r2SCAN with HSE06 band edges run on InAl3P4 (space group P-43m), Si on P's site, an ordered alloy (remark: this method missed its lab check) finished: highest stable charge = 1 e, lowest stable charge = -1 e
HISS run on cubic In2O3, As_O defect, net spin moment: 1 μB for charge +4, 0 μB for charge +3 (remark: it has rearranged away from the named sites; one charge is never the lowest (negative U); such values missed their lab check) finished: vertical emission energy if radiative (electron capture at charge +4) = 0.52 eV, vertical photoionization energy (electron release from charge +3) = 2.69 eV
harmonic transition-state theory on r2SCAN+rVV10//rev-vdW-DF2 run on the reaction Zr(CH3)Br3* → ZrBr3* + CH3* on Al-terminated D023-ZrAl3(110) (remark: the same calculation in rev-vdW-DF2 missed its lab check on barriers; the saddle has no imaginary mode on a rigid slab) finished: log10 of the forward rate constant in s⁻¹ (200 °C) = 6.7, log10 of the forward rate constant in s⁻¹ (300 °C) = 7.9, log10 of the forward rate constant in s⁻¹ (400 °C) = 8.8, log10 of the backward rate constant in s⁻¹ (300 °C, per site at unit coverages) = 11.5
r2SCAN ΔSCF on r2SCAN+rVV10 geometries run on bare (100) face of MgO, surface Mg atom (bonded to 3 O, and to C of the adsorbate; 0.5 Å above the adsorbate-free surface's top heavy atom) beside the adsorbed product of the step AlMe3 → AlMe2* + Me*, adsorbate coverage of 0.71 per nm² (remark: its lab check passed, but had no case like this; its calibration, in a metal, may not carry over; the product may have lower forms) finished: core-level Mg 2p3/2 binding energy (from the vacuum level of the adsorbate-free surface, calibrated to one measured line) = 53.00 eV
GGA-PBEsol run on Zn0.67Mg0.33O (wurtzite), Ca content 8.33% of cation sites, cell relaxed to zero stress, single Zn28Mg16Ca4O48 SQS, lowest-energy polarization inversion path found with no imposed uniformity, 48 f.u. (remark: not checked against measurements; its saddle is one of uniform reversal) finished: switching barrier = 44.8 meV per formula unit
DD-r2SCAN + one-dimensional multiphonon theory with HSE06 coupling run on GaN, (Be_Ga + Ca_Ga) complex, net spin moment: 1 μB for charge +1, 0 μB for charge 0 (remark: from an extrapolated curve; such values missed their lab check badly, and real capture can be far faster) finished: direct multiphonon capture cross-section at 300 K (hole capture at charge 0) = 2.7e-15 cm²
GGA-PBEsol run on pristine Ir(111), band of the symmetric C-H stretch of CH3 bonded to Ir (one mode per cell) at the reacting site after the step SiMe3* → SiMe2* + Me* (earlier: SiMe3(NMe2) dissociates at its bond to NMe2), cell covering 1.0 square nanometres (remark: such values missed their lab check in r2SCAN+rVV10; the product may have lower forms) finished: harmonic wavenumber = 2923 cm-1
LAK on r2SCAN geometries run on non-crystalline In–Ga–Zn oxide with [In]:[Ga]:[Zn] = 2:1:2, O atom (bonded to 2 In and 2 Ga; 3.86 Å from the defect) at interstitial H (charge +1; as a hydroxyl; nearest metals Ga at 2.4 Å, Zn at 2.4 Å, Ga at 2.9 Å, Zn at 3.0 Å and In at 3.3 Å) (remark: such values missed their lab check; a learned potential made the glass) finished: quadrupole coupling C_Q of ¹⁷O = 1.75 MHz